Crystal; Symmetry; Case; Theory; Remark; Result
α-quartz SiO2(0001) with 9.7 geminal silanols per nm²; -; etch step (*O)2SiF2 + HF(g) + H2O(g) → (*O)SiF3 + *OH + H2O(g) (HF breaking the Si-O back bond, with H2O as the proton's relay), 1.44 nm² cell; ωB97M-V//r²SCAN+rVV10 with a CCSD(T) cluster correction; "not checked against measurements; a better way to the gas may need less"; energy change on desorption of the gaseous product 0.54 eV
InGaZnO4; P2/m; interstitial Ga, Ga and Zn ordered in rows, charge +2, spin 1/2, about Cs symmetry, nucleus: O with 2 Ga at 1.93 to 2.03 Å and 2 In at 2.27 Å, 3.07 Å from the atom with the most spin; HSE; this charge is never the stable one; "¹⁷O principal hyperfine coupling constant (smallest in magnitude) -70.9 MHz; ¹⁷O A-tensor eigenvalue of intermediate magnitude -71.0 MHz; ¹⁷O A-tensor eigenvalue of largest magnitude -103 MHz; core correction A1c to the ¹⁷O Fermi-contact hyperfine coupling 7.37 MHz"
non-crystalline Al2O3 with 7.2 surface OH groups per square nanometer; -; "reaction O-H* + Ru(tmm)(CO)3 → O-Ru(CO)3(tmm·H)* (Ru(tmm)(CO)3 = tricarbonyl(trimethylenemethane)ruthenium) at a full inhibitor layer of butylphosphonic acid (bound by BuPO3H2 + OH* → PC4H10O3* + H2O; 5.4 per nm²), less one molecule per cell,, cell footprint 1.11 nm²"; r²SCAN+rVV10; "not checked against measurements; from a constrained structure, not a true saddle; one patch of a glass that a learned potential made; the reference layer relaxed to a lower form; the slab has a lower form"; "transition-state energy referenced to the reactants at infinite separation 6.57 eV; surface reaction barrier starting from the adsorbed state 7.17 eV; change in transition-state energy on inhibition, inhibited minus uninhibited, most favourable site on each surface 6.10 eV"
non-crystalline HfO2 with 6.7 surface OH groups per square nanometer; -; reaction OH* + AcOH → OAc* + H2O (AcOH = acetic acid), cell footprint 1.19 nm²; optB88-vdW//r²SCAN+rVV10; "r2SCAN+rVV10 missed its lab check on barriers; one patch of a glass that a learned potential made"; "surface reaction barrier starting from the adsorbed state 0.23 eV; transition-state energy referenced to the reactants at infinite separation -1.06 eV"
NbAl3 intermetallic; I4/mmm; -; r²SCAN; -; clamped-ion bulk modulus under uniform strain 137 GPa